Calculated properties

Task: estimate the r2SCAN meta-GGA result for AlRh2Si [Cmcm].
Answer: principal EFG component Vzz at the Rh site -1.61 ×10²¹ V/m², (Vxx − Vyy)/Vzz at the Rh site 0.75, principal EFG component Vzz at the Al site -1.41 ×10²¹ V/m², (Vxx − Vyy)/Vzz at the Al site 0.35, abs(CQ) for Al 4.98 MHz and maximum aluminum nuclear quadrupole resonance (NQR) frequency 1.46 MHz

Task: estimate the r2SCAN meta-GGA result for AlGaCoFe [I-4m2].
Answer: principal EFG component Vzz at the Fe site -2.87 ×10²¹ V/m², (Vxx − Vyy)/Vzz at the Fe site 0.00, principal EFG component Vzz at the Co site 4.01 ×10²¹ V/m², (Vxx − Vyy)/Vzz at the Co site 0.00, abs(CQ) for Co 40.7 MHz and maximum cobalt nuclear quadrupole resonance (NQR) frequency 8.73 MHz

Task: estimate the r2SCAN meta-GGA result for NiV6Si [Pm-3].
Answer: principal EFG component Vzz at the V site 3.12 ×10²¹ V/m², (Vxx − Vyy)/Vzz at the V site 0.47, abs(CQ) for V 3.92 MHz, maximum vanadium nuclear quadrupole resonance (NQR) frequency 0.821 MHz, principal EFG component Vzz at the Ni site 0.00 ×10²¹ V/m² and principal EFG component Vzz at the Si site 0.00 ×10²¹ V/m²

Task: estimate the r2SCAN+U result for Mn2CuCaBa2F14 [C2/c].
Answer: principal EFG component Vzz at the Mn site -6.42 ×10²¹ V/m², (Vxx − Vyy)/Vzz at the Mn site 0.41, abs(CQ) for Mn 51.2 MHz and maximum manganese nuclear quadrupole resonance (NQR) frequency 14.9 MHz

Task: estimate the r2SCAN meta-GGA result for Sr2Pt3Sn [R-3m].
Answer: principal EFG component Vzz at the Sr site 0.81 ×10²¹ V/m², (Vxx − Vyy)/Vzz at the Sr site 0.00, abs(CQ) for Sr 6.01 MHz, maximum strontium nuclear quadrupole resonance (NQR) frequency 1.00 MHz, principal EFG component Vzz at the Sn site 3.06 ×10²¹ V/m² and (Vxx − Vyy)/Vzz at the Sn site 0.00

Task: estimate the r2SCAN meta-GGA result for Au2La4N [I4/mmm].
Answer: principal EFG component Vzz at the N site 2.16 ×10²¹ V/m², (Vxx − Vyy)/Vzz at the N site 0.00, abs(CQ) for N 1.07 MHz and maximum nitrogen nuclear quadrupole resonance (NQR) frequency 0.801 MHz

Task: estimate the r2SCAN meta-GGA result for Sc2MgRh5B2 [P4/mbm].
Answer: principal EFG component Vzz at the Sc site 2.31 ×10²¹ V/m², (Vxx − Vyy)/Vzz at the Sc site 0.46, abs(CQ) for Sc 12.3 MHz, maximum scandium nuclear quadrupole resonance (NQR) frequency 2.58 MHz, principal EFG component Vzz at the Mg site 0.18 ×10²¹ V/m² and (Vxx − Vyy)/Vzz at the Mg site 0.00

Q: What does r2SCAN+rVV10 give for CsRb2H3 [P-3m1]?
A: The principal EFG component Vzz at the Cs site is -5.38 ×10²¹ V/m², the (Vxx − Vyy)/Vzz at the Cs site is 0.00, the abs(CQ) for Cs is 0.446 MHz, the maximum cesium nuclear quadrupole resonance (NQR) frequency is 0.096 MHz, the principal EFG component Vzz at the Rb site is 1.02 ×10²¹ V/m² and the (Vxx − Vyy)/Vzz at the Rb site is 0.00.

Task: estimate the r2SCAN meta-GGA result for Zn3Pd2 [R-3m].
Answer: principal EFG component Vzz at the Pd site -6.05 ×10²¹ V/m², (Vxx − Vyy)/Vzz at the Pd site 0.00, abs(CQ) for Pd 96.6 MHz and maximum palladium nuclear quadrupole resonance (NQR) frequency 29.0 MHz

Task: estimate the r2SCAN+U result for MnLiNaO3 [C2/m].
Answer: principal EFG component Vzz at the Na site -1.27 ×10²¹ V/m², (Vxx − Vyy)/Vzz at the Na site 0.38, abs(CQ) for Na 3.19 MHz, maximum sodium nuclear quadrupole resonance (NQR) frequency 1.63 MHz, principal EFG component Vzz at the Mn site -1.30 ×10²¹ V/m² and (Vxx − Vyy)/Vzz at the Mn site 0.98

Task: estimate the r2SCAN+rVV10 result for HfMnSe3 [Ama2].
Answer: principal EFG component Vzz at the Mn site 1.87 ×10²¹ V/m², (Vxx − Vyy)/Vzz at the Mn site 0.29, abs(CQ) for Mn 14.9 MHz, maximum manganese nuclear quadrupole resonance (NQR) frequency 4.40 MHz, principal EFG component Vzz at the Hf site 4.61 ×10²¹ V/m² and (Vxx − Vyy)/Vzz at the Hf site 0.16

Task: estimate the r2SCAN meta-GGA result for Co2Zr2Mg [Immm].
Answer: principal EFG component Vzz at the Mg site 2.59 ×10²¹ V/m², (Vxx − Vyy)/Vzz at the Mg site 0.60, abs(CQ) for Mg 12.5 MHz, maximum magnesium nuclear quadrupole resonance (NQR) frequency 3.53 MHz, principal EFG component Vzz at the Zr site -1.31 ×10²¹ V/m² and (Vxx − Vyy)/Vzz at the Zr site 0.58

Task: estimate the r2SCAN meta-GGA result for SnRhNiLaAs [P4/nmm].
Answer: principal EFG component Vzz at the La site -5.88 ×10²¹ V/m², (Vxx − Vyy)/Vzz at the La site 0.00, abs(CQ) for La 29.3 MHz, maximum lanthanum nuclear quadrupole resonance (NQR) frequency 6.27 MHz, principal EFG component Vzz at the Ni site -1.75 ×10²¹ V/m² and (Vxx − Vyy)/Vzz at the Ni site 0.00

Task: estimate the r2SCAN meta-GGA result for Zn4Pt2Rh [I4/mmm].
Answer: principal EFG component Vzz at the Rh site 4.63 ×10²¹ V/m², (Vxx − Vyy)/Vzz at the Rh site 0.00, principal EFG component Vzz at the Zn site 8.12 ×10²¹ V/m², (Vxx − Vyy)/Vzz at the Zn site 0.27, abs(CQ) for Zn 24.0 MHz and maximum zinc nuclear quadrupole resonance (NQR) frequency 7.09 MHz

Q: What does r2SCAN+rVV10 give for Ag2LaBr5 [C2/c]?
A: The principal EFG component Vzz at the Ag site is -3.00 ×10²¹ V/m², the (Vxx − Vyy)/Vzz at the Ag site is 0.44, the principal EFG component Vzz at the La site is -5.57 ×10²¹ V/m², the (Vxx − Vyy)/Vzz at the La site is 0.85, the abs(CQ) for La is 27.7 MHz and the maximum lanthanum nuclear quadrupole resonance (NQR) frequency is 5.49 MHz.

Task: estimate the r2SCAN meta-GGA result for In2Ba3O6 [I4/mmm].
Answer: principal EFG component Vzz at the In site 4.42 ×10²¹ V/m², (Vxx − Vyy)/Vzz at the In site 0.00, abs(CQ) for In 82.5 MHz and maximum indium nuclear quadrupole resonance (NQR) frequency 13.7 MHz

Task: estimate the r2SCAN meta-GGA result for In5KS8 [C2/m].
Answer: principal EFG component Vzz at the K site -1.25 ×10²¹ V/m², (Vxx − Vyy)/Vzz at the K site 0.22, abs(CQ) for K 1.83 MHz and maximum potassium nuclear quadrupole resonance (NQR) frequency 0.922 MHz

Q: What does r2SCAN meta-GGA give for PdAu2Zn6 [Immm]?
A: The principal EFG component Vzz at the Pd site is -3.40 ×10²¹ V/m², the (Vxx − Vyy)/Vzz at the Pd site is 0.35, the abs(CQ) for Pd is 54.3 MHz and the maximum palladium nuclear quadrupole resonance (NQR) frequency is 15.9 MHz.

Task: estimate the r2SCAN meta-GGA result for BeCaSi2O6 [C2/c].
Answer: principal EFG component Vzz at the Ca site -5.09 ×10²¹ V/m², (Vxx − Vyy)/Vzz at the Ca site 0.92, abs(CQ) for Ca 5.02 MHz, maximum calcium nuclear quadrupole resonance (NQR) frequency 0.976 MHz, principal EFG component Vzz at the Be site -0.26 ×10²¹ V/m² and (Vxx − Vyy)/Vzz at the Be site 0.13

Task: estimate the r2SCAN meta-GGA result for calcium selenate [P21/c].
Answer: principal EFG component Vzz at the Ca site -1.41 ×10²¹ V/m², (Vxx − Vyy)/Vzz at the Ca site 0.93, abs(CQ) for Ca 1.39 MHz, maximum calcium nuclear quadrupole resonance (NQR) frequency 0.271 MHz, principal EFG component Vzz at the Se site 2.86 ×10²¹ V/m² and (Vxx − Vyy)/Vzz at the Se site 0.19

Q: What does r2SCAN meta-GGA give for Rb2PtO2 [I4/mmm]?
A: The principal EFG component Vzz at the Rb site is 2.01 ×10²¹ V/m², the (Vxx − Vyy)/Vzz at the Rb site is 0.01, the abs(CQ) for Rb is 6.49 MHz, the maximum rubidium nuclear quadrupole resonance (NQR) frequency is 3.25 MHz, the principal EFG component Vzz at the O site is -0.26 ×10²¹ V/m² and the (Vxx − Vyy)/Vzz at the O site is 0.02.

Task: estimate the r2SCAN meta-GGA result for Pt7MgSb2 [I4/mmm].
Answer: principal EFG component Vzz at the Mg site -0.15 ×10²¹ V/m², (Vxx − Vyy)/Vzz at the Mg site 0.00, abs(CQ) for Mg 0.729 MHz, maximum magnesium nuclear quadrupole resonance (NQR) frequency 0.219 MHz, principal EFG component Vzz at the Sb site -3.51 ×10²¹ V/m² and (Vxx − Vyy)/Vzz at the Sb site 0.00

Task: estimate the r2SCAN+rVV10 result for GeHTe [P-1].
Answer: principal EFG component Vzz at the Ge site -3.85 ×10²¹ V/m², (Vxx − Vyy)/Vzz at the Ge site 0.62, abs(CQ) for Ge 18.3 MHz, maximum germanium nuclear quadrupole resonance (NQR) frequency 2.95 MHz, principal EFG component Vzz at the H site 3.17 ×10²¹ V/m² and (Vxx − Vyy)/Vzz at the H site 0.01

Task: estimate the r2SCAN meta-GGA result for La5RuGe2 [Pbam].
Answer: principal EFG component Vzz at the Ru site 13.8 ×10²¹ V/m², (Vxx − Vyy)/Vzz at the Ru site 0.60, abs(CQ) for Ru 154 MHz, maximum ruthenium nuclear quadrupole resonance (NQR) frequency 43.5 MHz, principal EFG component Vzz at the Ge site 3.35 ×10²¹ V/m² and (Vxx − Vyy)/Vzz at the Ge site 0.11